First-principles data

NiAl (nickel monoaluminide) (space group R-3m), (11-20) slab, film thickness 4.1 Å / LDA (remark: doubtful: it includes the strain energy of another functional's geometry) / surface energy γ 2.18 J/m²
HfTiO4 (space group Pmn21), (100) surface, 7.8 Å film / TPSS (remark: doubtful: it includes the strain energy of another functional's geometry) / surface energy γ 0.50 J/m²
GeSc2Te4 (space group I-4m2), (100) slab, film thickness 8.7 Å / MACE-MPA-0 (machine-learned potential) / surface energy γ 0.21 J/m²
rutile GeO2 (space group P42/mnm), (100) surface, 6.6 Å film / rigid-ion Morse (force field) / surface energy γ 2.10 J/m²
LaVN2F2 (space group Imma), (110) slab, film thickness 5.3 Å / PBEsol / surface energy γ 0.58 J/m²
NiIrSi2 (space group Pmn21), (100) slab, film thickness 5.2 Å / PET-OMat-S (machine-learned potential) / surface energy γ 1.84 J/m²
NbMo (space group Cmmm), (100) surface, 9.7 Å film / PBE / surface energy γ 3.08 J/m²
C54-titanium disilicide, (001) slab, film thickness 10.6 Å / PBE (remark: doubtful: it includes the strain energy of another functional's geometry) / surface energy γ 1.88 J/m²
LaNiSnH2 (space group P63/mmc), (11-20) surface, 4.4 Å film / r²SCAN / surface energy γ 1.12 J/m²
SnCdTe2 (space group R-3m), (11-20) slab, film thickness 6.7 Å / PBE / surface energy γ 0.33 J/m²
ordered PbS0.5Se0.5 (space group R-3m), (11-20) slab, film thickness 8.6 Å / PBEsol (remark: doubtful: it includes the strain energy of another functional's geometry) / surface energy γ 0.36 J/m²
ordered ZnS0.5Te0.5 (space group P3m1), (11-20) slab, film thickness 8.1 Å / LDA (remark: doubtful: it includes the strain energy of another functional's geometry) / surface energy γ 0.30 J/m²
L12 Pd3Sn (space group Pm-3m), (111) slab, film thickness 7.0 Å / PET-MAD-S 1.6 (machine-learned potential) / surface energy γ 1.29 J/m²
FeCo2 (space group P-3m1), (11-20) slab, film thickness 6.2 Å / PET-OMat-S (machine-learned potential) / surface energy γ 2.47 J/m²
ScVSiGe (space group Pmc21), (010) slab, film thickness 15.2 Å / PET-OMAD-S (machine-learned potential) / surface energy γ 1.90 J/m²
NbW2Mo3 (space group C2/m), (100) slab, film thickness 9.5 Å / MACE-MPA-0 (machine-learned potential) / surface energy γ 3.79 J/m²
Li2HfN2 (space group P-3m1), (10-11) slab, film thickness 5.0 Å / PET-OMat-S (machine-learned potential) / surface energy γ 1.32 J/m²
ordered Zr0.5Ti0.5Si (space group Pmn21), (100) slab, film thickness 5.6 Å / optB88-vdW (remark: doubtful: it includes the strain energy of another functional's geometry) / surface energy γ 1.92 J/m²
Fe2O3 (diiron trioxide) (space group R-3c), (0001) slab, film thickness 8.8 Å / SevenNet-0 (machine-learned potential) / surface energy γ 1.02 J/m² [experimental value: Fe2O3 (haematite, R-3c): mean surface energy 1.357 J/m² (surface free energy in vacuo)]
YFe2Si2 (space group I4/mmm), (100) slab, film thickness 3.9 Å / SevenNet-l3i5 (machine-learned potential) / surface energy γ 1.91 J/m²
hexagonal close-packed aluminium, (0001) slab, film thickness 9.4 Å / PBEsol (remark: doubtful: it includes the strain energy of another functional's geometry) / surface energy γ 0.95 J/m² [experimental value: Al (Fm-3m): mean surface energy 1.08 J/m² (polycrystal)]
CsBrF (space group I4/mmm), (110) slab, film thickness 6.1 Å / LDA (remark: doubtful: it includes the strain energy of another functional's geometry) / surface energy γ 0.17 J/m²
YAlInN3 (space group P3m1), (11-20) slab, film thickness 4.8 Å / PET-OMAD-S (machine-learned potential) / surface energy γ 1.99 J/m²
ordered In0.5Ga0.25Al0.25Sb (space group Cm), (010) slab, film thickness 4.5 Å / r2SCAN+D3(BJ) (remark: doubtful: it includes the strain energy of another functional's geometry) / surface energy γ 0.52 J/m²
AgCuO4 (space group Imma), (110) slab, film thickness 8.1 Å / PBE+D3(BJ) (remark: doubtful: it includes the strain energy of another functional's geometry) / surface energy γ -0.01 J/m²
GeSnO4 (space group Cmmm), (010) surface, 9.8 Å film / CHGNet 0.3.0+D3(BJ) (machine-learned potential) / surface energy γ 1.20 J/m²
Zr3TiN2 (space group Amm2), (010) surface, 15.4 Å film / r²SCAN / surface energy γ 2.32 J/m²
Al2NP (space group P3m1), (11-20) slab, film thickness 6.9 Å / PET-OMat-S (machine-learned potential) / surface energy γ 0.38 J/m²
W (space group Im-3m), (110) surface, 9.0 Å film / PBEsol / surface energy γ 3.59 J/m² [experimental value: W (Im-3m): mean surface energy 2.9 J/m² (crystal-vapor)]
Te (space group P3121), (0001) surface, 10.0 Å film / PBE (remark: doubtful: it includes the strain energy of another functional's geometry) / surface energy γ 0.33 J/m²
rhombohedral germanium(II) selenide (space group R3m), (11-20) slab, film thickness 11.7 Å / PBE (remark: doubtful: it includes the strain energy of another functional's geometry) / surface energy γ 0.30 J/m²
TiSi (titanium monosilicide) (space group Fm-3m), (110) slab, film thickness 5.3 Å / PBEsol / surface energy γ 2.20 J/m²